Calculated properties

DFT-r2SCAN run on Sr2PtCu (P63/mmc), -3% biaxial strain in the (0001) plane finished: density of states N(E) averaged over approximately E_F ± 0.2 eV = 0.690 states/eV per atom, E(ε) − E(0) = 19.39 meV per atom, average in-plane normal stress (+ tensile, − compressive) = -3.374 GPa
BLYP run on BaLaFeTaO₆ (Cm, #8) finished: density of states N(E) averaged over approximately E_F ± 0.2 eV = 0.438 states/eV per atom, spin polarization near the Fermi level = -100 %, maximum local spin moment = 3.392 Bohr magnetons
DFT-r2SCAN run on VSeTe (P3m1, #156) finished: density of states N(E) averaged over approximately E_F ± 0.2 eV = 0.640 states/eV per atom, Fermi-surface average of v_F = 2.149 10⁵ m/s, spin polarization near the Fermi level = 78.70 %, maximum local spin moment = 1.469 Bohr magnetons
DFT-HSE06 run on GaSb (Fm3̄m, #225) finished: density of states N(E) averaged over approximately E_F ± 0.2 eV = 0.508 states/eV per atom, Fermi-surface average of v_F = 12.46 10⁵ m/s
DFT-PBEsol run on Ta₅Mn₃ (P4/mmm, #123), +2.25% uniaxial strain along [001] finished: density of states N(E) averaged over approximately E_F ± 0.2 eV = 0.385 states/eV per atom, E(ε) − E(0) = 6.382 meV per atom, uniaxial stress (tension positive) = 6.182 GPa
BEEF-vdW run on Co₂Al (P6₃/mmc, #194) finished: density of states N(E) averaged over approximately E_F ± 0.2 eV = 1.701 states/eV per atom, spin polarization near the Fermi level = -66.32 %, maximum local spin moment = 1.317 Bohr magnetons
SCAN+rVV10 run on BaSrNiSbO₆ (F4̄3m, #216), +1% biaxial strain in the (001) plane finished: density of states N(E) averaged over approximately E_F ± 0.2 eV = 0.164 states/eV per atom
DFT-r2SCAN run on Ga2B2As3Sb (P3m1), +1% biaxial strain in the (10-10) plane finished: density of states N(E) averaged over approximately E_F ± 0.2 eV = 0.154 states/eV per atom, E(ε) − E(0) = 1.972 meV per atom, average in-plane normal stress (+ tensile, − compressive) = 1.758 GPa
DFT (LDA) run on Au₂NiSn (R3m, #160) finished: density of states N(E) averaged over approximately E_F ± 0.2 eV = 0.548 states/eV per atom, Fermi-surface average of v_F = 6.066 10⁵ m/s
WC run on Sc2TiO (P63/mmc) finished: density of states N(E) averaged over approximately E_F ± 0.2 eV = 0.896 states/eV per atom
v2-sregTM run on CV₂ (P3̄m1, #164), +1% biaxial strain in the (11-20) plane (remark: doubtful: the average over energy may be far from the value at the Fermi level itself, and can even change the other way) finished: density of states N(E) averaged over approximately E_F ± 0.2 eV = 0.445 states/eV per atom
PBEsol+SOC run on ordered ZrTa₁.₅Nb₀.₅N (P4mm, #99), +1.6% biaxial strain in the (001) plane finished: density of states N(E) averaged over approximately E_F ± 0.2 eV = 0.632 states/eV per atom
DFT-PBEsol run on Ta₅Nb₄ (I4/mmm, #139), -3% uniaxial strain along [001] finished: density of states N(E) averaged over approximately E_F ± 0.2 eV = 1.356 states/eV per atom, E(ε) − E(0) = 7.932 meV per atom, uniaxial stress (tension positive) = -4.889 GPa
DFT-r2SCAN run on Ta2Nb2Ni5 (Immm) finished: density of states N(E) averaged over approximately E_F ± 0.2 eV = 0.910 states/eV per atom
r2SCAN+rVV10 run on NbMo2C2 (R-3m) finished: density of states N(E) averaged over approximately E_F ± 0.2 eV = 0.490 states/eV per atom
DFT (LDA) run on WIr (Cmmm), +4.5% shear strain between [001] and [100] finished: density of states N(E) averaged over approximately E_F ± 0.2 eV = 0.741 states/eV per atom, Fermi-surface average of v_F = 4.065 10⁵ m/s
DFT-PBEsol run on Cr₃Ga (Pm3̄n, #223) finished: density of states N(E) averaged over approximately E_F ± 0.2 eV = 0.672 states/eV per atom
DFT-PBEsol run on Co₃AgSn₃ (Cm, #8) finished: density of states N(E) averaged over approximately E_F ± 0.2 eV = 0.978 states/eV per atom, spin polarization near the Fermi level = -14.49 %, maximum local spin moment = 0.590 Bohr magnetons
PBEsol+SOC run on UIn (P4/mmm, #123) finished: density of states N(E) averaged over approximately E_F ± 0.2 eV = 1.840 states/eV per atom, maximum absolute local orbital moment = 0.601 Bohr magnetons
DFT-PBEsol run on TaSi₃CGe₃ (P3m1, #156) finished: density of states N(E) averaged over approximately E_F ± 0.2 eV = 0.289 states/eV per atom
DFT-r2SCAN run on Mg₂La₃In (Cmmm, #65) finished: density of states N(E) averaged over approximately E_F ± 0.2 eV = 1.007 states/eV per atom
DFT-r2SCAN run on Fe₂CoPd (I4/mmm, #139) finished: density of states N(E) averaged over approximately E_F ± 0.2 eV = 0.821 states/eV per atom, Fermi-surface average of v_F = 3.608 10⁵ m/s, spin polarization near the Fermi level = -69.73 %, maximum local spin moment = 2.994 Bohr magnetons
OFR2 run on Ag6CdIn (P4/mmm) finished: density of states N(E) averaged over approximately E_F ± 0.2 eV = 0.292 states/eV per atom
DFT (LDA) run on PdPt4 (C2/m), at 12 GPa finished: density of states N(E) averaged over approximately E_F ± 0.2 eV = 1.787 states/eV per atom